DFT results

formula, system, method, remark, result
amorphous HfO₂ surface with OH at an areal density of 6.7 nm⁻², "Cl atom (bonded to Ti, and to Hf of the surface) of intact adsorbed TiCl4, surface concentration Γ = 0.84 nm⁻²", r²SCAN ΔSCF on r²SCAN+rVV10 geometries, "not checked against measurements; one small patch, and a learned potential made the glass; a bond of the surface opens", core-level Cl 2p3/2 binding-energy shift (relative to Cl bonded to Ti in gaseous TiCl4) -2.85 eV; initial-state part of the Cl 2p3/2 shift (relative to Cl bonded to Ti in gaseous TiCl4) -1.80 eV; final-state (screening) part of the Cl 2p3/2 shift (relative to Cl bonded to Ti in gaseous TiCl4) -1.05 eV
hydroxylated β-Ga₂O₃(010) surface with 5.8 terminal and 5.8 bridging OH groups per nm², "Cl atom (in ClMoO2; bonded to Mo) of the adsorbed product of the step O-H* + MoO2Cl2 → O-MoO2Cl* + HCl, surface concentration Γ = 0.73 nm⁻²", HSE06 ΔSCF on r²SCAN+rVV10 geometries, not checked against measurements; the product may have lower forms, core-level Cl 2p3/2 binding-energy shift (relative to Cl bonded to Mo in gaseous MoO2Cl2) -2.33 eV
Ru(0001)-(2×2) with 0.25 ML of O in hcp sites, "Cl atom (in Cl3MoO; bonded to Mo) of reacted MoOCl4 (split into Cl3MoO (on O and Ru) and Cl (on Ru)), surface concentration Γ = 0.99 nm⁻²", r²SCAN ΔSCF on r²SCAN+rVV10 geometries, not checked against measurements; other products may be lower, "core-level Cl 2p3/2 binding-energy shift (relative to Cl bonded to Mo in gaseous MoOCl4, after adding the adsorbate-free surface's work function) -3.18 eV; initial-state part of the Cl 2p3/2 shift (relative to Cl bonded to Mo in gaseous MoOCl4, after adding the adsorbate-free surface's work function) -1.12 eV; final-state (screening) part of the Cl 2p3/2 shift (relative to Cl bonded to Mo in gaseous MoOCl4, after adding the adsorbate-free surface's work function) -2.06 eV"
clean NiAl(110), "Cl atom (bonded to Al of the surface; one of 4 alike) of intact adsorbed SnCl4, surface concentration Γ = 1.08 nm⁻²", PBEsol ΔSCF on r²SCAN+rVV10 geometries, "not checked against measurements; partly dissociated, with a bond stretched by over 18%; at best metastable, as a reacted form is lower", "core-level Cl 2p3/2 binding-energy shift (relative to Cl bonded to Sn in gaseous SnCl4, after adding the adsorbate-free surface's work function) -3.29 eV"
clean h-La₂O₃(0001) surface, "Cl atom (in ClMoO2; bonded to Mo) of the adsorbed product of the step MoO2Cl2 → MoO2Cl* + Cl*, surface concentration Γ = 0.83 nm⁻²", HSE06 ΔSCF on r²SCAN+rVV10 geometries, "not checked against measurements; the product may have lower forms; a little less sure, as it converged slowly", core-level Cl 2p3/2 binding-energy shift (relative to Cl bonded to Mo in gaseous MoO2Cl2) -3.85 eV
clean (0001) face of Al₂O₃ in the alpha phase, "Cl atom (bonded to Al of the surface) of reacted SiH3Cl (split into SiH3 (on O) and Cl (on Al)), surface concentration Γ = 0.73 nm⁻²", HSE06 ΔSCF on r²SCAN+rVV10 geometries, not checked against measurements; other products may be lower, core-level Cl 2p3/2 binding-energy shift (relative to Cl bonded to Si in gaseous SiH3Cl) -3.38 eV
amorphous SiO₂ surface with OH at an areal density of 4.1 nm⁻², "Cl atom (in Cl3Si; bonded to Si; one of 3 alike) of the adsorbed product of the step O-H* + Si(nPr)Cl3 → O-SiCl3* + C3H8, surface concentration Γ = 0.69 nm⁻²", r²SCAN ΔSCF on r²SCAN+rVV10 geometries, "not checked against measurements; one small patch, and a learned potential made the glass; the surface is metastable, as it has a lower form; the product may have lower forms", core-level Cl 2p3/2 binding-energy shift (relative to Cl bonded to Si in gaseous Si(nPr)Cl3) 0.09 eV; initial-state part of the Cl 2p3/2 shift (relative to Cl bonded to Si in gaseous Si(nPr)Cl3) 0.54 eV; final-state (screening) part of the Cl 2p3/2 shift (relative to Cl bonded to Si in gaseous Si(nPr)Cl3) -0.45 eV
"bare NiSi(010), in the setting Pnma, whose b is the shortest axis", "Cl atom (in CH3Cl2Si; bonded to Si, and to Ni of the surface) of reacted SiMeCl3 (split into CH3Cl2Si (on Ni and Si) and Cl (on Si)), coverage 0.89 per nm²", PBEsol ΔSCF on r²SCAN+rVV10 geometries, "not checked against measurements; the thin slab distorts; the surface is metastable, as it has a lower form; other products may be lower", "core-level Cl 2p3/2 binding-energy shift (relative to Cl bonded to Si in gaseous SiMeCl3, after adding the adsorbate-free surface's work function) -2.02 eV"